Computed values

OH-terminated amorphous SiO2 (4.1 OH nm⁻²), reaction O-H* + MoO2Cl2 → O-MoO2Cl* + HCl at a full inhibitor layer of butyltrihydroxysilane (bound by Si(nBu)(OH)3 + H* → SiC4H11O2* + H2O; 2.8 per nm²), A = 1.45 nm² per cell
functional: optB88-vdW//r2SCAN+rVV10
remark: not checked against measurements; an unconfirmed saddle; one patch of a glass that a learned potential made; the slab has a lower form
ΔE‡ relative to the separated reactants: 0.30 eV
activation barrier relative to the adsorbed state: 1.35 eV

bare Ru(0001), reaction [C2H5O]* + MoO2Cl2 → Cl* + [C2H5O]MoO2Cl at a full inhibitor layer of ethanol (bound by EtOH → C2H5O* + ½ H2; 5.7 per nm²), 1.57 nm² cell
functional: r2SCAN+rVV10
remark: not checked against measurements; a higher saddle may lie on the way; a lower path may exist; the top may be a constrained point on the way into the layer
ΔE‡ relative to the separated reactants: -0.32 eV

amorphous Si3N4 surface with 4.3 NH2 nm⁻² and 4.3 NH nm⁻², reaction Ru(tmm)(CO)3 → Ru(tmm)(CO)2* + CO (Ru(tmm)(CO)3 = tricarbonyl(trimethylenemethane)ruthenium) at a full inhibitor layer of hexafluoroacetylacetone (enol) (bound by Hhfac + NH2* → C5HO2F6* + NH3; 1.7 per nm²), less one molecule per cell,, A = 1.16 nm² per cell
functional: rev-vdW-DF2//r2SCAN+rVV10
remark: not checked against measurements; an unconfirmed saddle; its edge-sharing tetrahedra may be unusually reactive; one patch of a glass that a learned potential made; the slab has a lower form
ΔE‡ relative to the separated reactants: 1.22 eV
activation barrier relative to the adsorbed state: 1.88 eV
ΔETS, inhibited minus uninhibited surface, each at its best site: 0.24 eV

OH-terminated amorphous Al2O3 (7.2 OH nm⁻²), reaction O-H* + MoO2Cl2 → O-MoO2Cl* + HCl at a full inhibitor layer of hexanethiol (bound by HexSH + OH* → C6H13S* + H2O; 4.5 per nm²), A = 1.11 nm² per cell
functional: ωB97M-V//r2SCAN+rVV10
remark: not checked against measurements; one patch of a glass that a learned potential made; the slab has a lower form
ΔE‡ relative to the separated reactants: 1.06 eV
activation barrier relative to the adsorbed state: 1.60 eV
reaction energy before product desorption, relative to the separated reactants: 0.54 eV
ΔE, separated reactants → separated products: 0.35 eV